amorphous In-Ga oxide (In:Ga = 3:1), O atom (bonded to 4 In; to 3 In without the defect; 3.57 Å from the defect) at interstitial H (charge -1; as H on metal; nearest metals In at 1.8 Å, In at 2.1 Å, In at 2.3 Å, In at 2.8 Å and In at 3.5 Å); HSE06 on r²SCAN geometries (remark: such values missed their lab check; a learned potential made the glass; usually not the lowest form at this charge); electric quadrupole coupling constant C_Q of the O-17 nucleus 2.67 MHz
bare Pd(111), ordered monolayer of the amine C4H11N (R-NH2 → RNH2*, R = butyl), 4.36 molecules per nm², 2 per cell; r²SCAN+rVV10 on rev-vdW-DF2 geometries (remark: not checked against measurements; r2SCAN+rVV10's magnetism here may be an artefact); average reaction energy per adsorbate (uncoated surface and gas as reference, negative = favourable) -1.29 eV; work function of the bare surface 5.34 eV
wurtzite AlN, defect pair of Al-site Li and N-site S, charge +1, spin 1, about Cs symmetry, nucleus: Li with 4 N at 1.87 to 2.34 Å, 1 S at 2.27 Å and 1 Al at 2.55 Å, part of the defect, 2.1 Å from the atom with the most spin; DD-PBE0 on HSE06 geometries; ⁷Li Fermi contact coupling A_iso 10.1 MHz; ⁷Li dipolar hyperfine coupling T (A∥ = a_iso + 2T) 2.03 MHz; C_Q(⁷Li) 0.31 MHz; net unpaired spin inside the atomic Voronoi polyhedron 0.063 electrons
gaseous ScCp2H⁺, doublet, rearranged, cation of: bis(cyclopentadienyl)hydridoscandium; ωB97X-D3(BJ); d_min(Sc–C) 2.331 Å; d_min(Sc–H) 2.299 Å
C-type Y₂O₃, Y-site Zn, Y site surrounded by 6 O atoms averaging 2.28 Å away, m_tot(q = -1) = 0 μB, m_tot(q = -2) = 1 μB; HSE06 (remark: it has rearranged away from the named sites; one charge is never the lowest (negative U); one vibration describes it poorly; such values missed their lab check); Huang–Rhys factor on the q = -1 potential energy surface, starting from the q = -2 structure 89; effective phonon energy at charge -1, -1/-2 configuration coordinate 17 meV; effective phonon energy at charge -2, -1/-2 configuration coordinate 22 meV
β-Si₃N₄(10-10) with a mixed termination of 4.5 NH₂ nm⁻² and 4.5 NH nm⁻², etch step (*N)Si(OH)3 + H2O(g) → *NH + Si(OH)4(g) (H2O breaking the last Si-N back bond; once the site has reacted with 2 H2O; the site also has a dative bond to *NH2), cell area 1.32 nm²; transition-state theory on r²SCAN+rVV10 (remark: this method missed its lab check on barriers; a barrierless path may exist; a higher saddle may lie on the way; a lower path may exist); log10 of the rate of passage through the TS in s⁻¹ per free site from the gas-phase reactant at 1 Torr and 250 °C -1.8; log10 of the rate of passage through the TS in s⁻¹ per free site from the gas-phase reactant at 1 Torr and 600 °C -0.2; log10(k/s⁻¹) for barrier crossing from the adsorbed state at 25 °C -5.9; log10(k/s⁻¹) for barrier crossing from the adsorbed state at 250 °C 1.9; log10(k/s⁻¹) for barrier crossing from the adsorbed state at 600 °C 6.0
gas–solid reaction W(C₆H₆)₂(g) + 6 O₂(g) -> W(s) + C₆H₆(g) + 6 CO₂(g) + 3 H₂(g); ωB97M-V with measured sublimation enthalpies (remark: this method missed its lab check); ΔH_rxn(298 K) -27.51 eV
bare β-Ga2O3(010), surface Ga atom (bonded to 5 O; 1.7 Å below the adsorbate-free surface's top heavy atom) beside reacted B2H6 (split into B2H5 (on O) and H (on Ga)), coverage 0.73 per nm²; r²SCAN on r²SCAN+rVV10 geometries (remark: the surface is metastable, as it has a lower form; other products may be lower); Q_Bader of Ga (ground state) 1.93 e; atoms-in-molecules (AIM) charge on Ga with the core vacancy present and its charge counted 2.31 e
low-cristobalite SiO₂ (101) facet terminated by single silanols at 4.9/nm², O atom (in C9H17N2O3Ti; bonded to O and C; accepting an H bond from O) of the adsorbed product of the step O-Ti(C5H5)(NMe2)2* + O3 → O-Ti(NMe2)2(C5H5O3)* (earlier: TiCp(NMe2)3 binds at O-H and loses NMe2 as HNMe2), adsorption density 0.61 nm⁻²; PBEsol ΔSCF on r²SCAN+rVV10 geometries (remark: not checked against measurements; the product may have lower forms; less sure, as electrons probably drifted into a level that the hole pulls down); O 1s core-level shift with respect to O bound to another O in gaseous O₃ -2.18 eV
an extra F atom in amorphous Ta50N32O18, in one cell, at the most stable site, with nearby atoms Ta 2.09, Ta 2.12, Ta 2.23, O 2.40 Å away; r2SCAN (remark: a learned potential made the glass); F vib. freq. (lowest of 3, fixed host) 259 1/cm; frozen-host F vibrational frequency ν_2 (second of three in ascending order) 379 1/cm; frequency of the highest of three localized F vibrations with the host held fixed 533 1/cm
bare rutile GeO2(110), etch step CH3Cl(g) → CH3 (on 1 O) + Cl (on 1 Ge) (CH3Cl breaking its C-Cl bond), 1.07 nm² cell; rev-vdW-DF2//r²SCAN+rVV10 (remark: not checked against measurements; sensitive to the slab's thickness); adsorption energy ΔE_ads of the unreacted species (more negative = more strongly bound) -0.71 eV; energy change on forming the product from the separated reactants -1.41 eV
MoCl₅* → MoCl₄* + Cl* on I-precovered, Si-terminated tetragonal MoSi₂(112) (5.6 I/nm²), supercell area of 1.24 nm²; rev-vdW-DF2 (remark: this method missed its lab check on clean surfaces' barriers; the surface itself rearranges; the layer rearranges into a higher form than its reference, and a lower one may exist; the search may have missed a lower arrangement of the layer; any barrier to entering the layer is left out); transition-state energy referenced to the vapour-phase reactant -0.78 eV